Calculated properties

| crystal | case | theory | remark | slab ε_LUMO referenced to the vacuum level (after the step, any evolved gas removed) [eV] |
|---|---|---|---|---|
| (2×1) dimer reconstruction of silicon (100) bearing one chemisorbed hydrogen atom on each dimer atom | reaction Si-H* + SiH3(NMe2) → Si-SiH3* + HNMe2 (ligand exchange on a hydrogen-ended surface), A_cell = 1.18 nm² | r2SCAN+rVV10 | its k-points omit Γ, so the gap may be too wide | -3.56 |